| compound | system | functional | remark | result |
|---|---|---|---|---|
| amorphous HfO2 with 6.7 F per nm² | reaction [C2H6N]* + MoO2Cl2 → Cl* + [C2H6N]MoO2Cl at a full inhibitor layer of (dimethylamino)trimethylsilane (bound by SiMe3(NMe2) + F* → C2H6N* + SiC3H9F; 2.5 per nm²), less one molecule per cell,, 1.19 nm² cell | optB88-vdW//r2SCAN+rVV10 | not checked against measurements; one patch of a glass that a learned potential made; other bonds change too; the slab has a lower form | reaction energy (from the separated reactants to the adsorbed products) -2.25 eV; reaction energy (from the separated reactants to the separated products) -0.79 eV |
| pristine W(110) | reaction Hf(NMe2)4 → C8H23HfN4* + H* (by C-H scission; Hf(NMe2)4 = tetrakis(dimethylamido)hafnium) at a full inhibitor layer of FC6H4NH2 (bound by FC6H4NH2 → C6H5NF* + ½ H2; 2.7 per nm²), slab cell with a surface area of 1.48 nm² | rev-vdW-DF2//r2SCAN+rVV10 | not checked against measurements; a product has no bond to the surface, and might desorb; other bonds change too | reaction energy (from the separated reactants to the adsorbed products) -2.67 eV |
| a-SiO2 slab with 4.1 surface OH per nm² | reaction O-[C10H23Si]* + MoO2Cl2 → O-MoOCl2(O[C10H23Si])* at a full inhibitor layer of (dimethylamino)dimethyl(octyl)silane (bound by SiMe2(nOct)(NMe2) + H* → SiC10H23* + C2H7N; 2.8 per nm²), slab cell with a surface area of 1.45 nm² | optB88-vdW//r2SCAN+rVV10 | not checked against measurements; one patch of a glass that a learned potential made; the slab has a lower form | reaction energy (from the separated reactants to the adsorbed products) -0.28 eV |
| TiN (100), bare | reaction [C2H5O]* + Mo(cht)(CO)3 → [C2H5O]Mo(cht)(CO)2* + CO (Mo(cht)(CO)3 = tricarbonyl(cycloheptatriene)molybdenum) at a full inhibitor layer of ethanol (bound by EtOH → C2H5O* + ½ H2; 6.7 per nm²), less one molecule per cell,, slab cell with a surface area of 1.78 nm² | rev-vdW-DF2//r2SCAN+rVV10 | not checked against measurements; a spectator ligand has slipped on or left its metal | reaction energy (from the separated reactants to the adsorbed products) 1.62 eV; reaction energy (from the separated reactants to the separated products) 2.04 eV |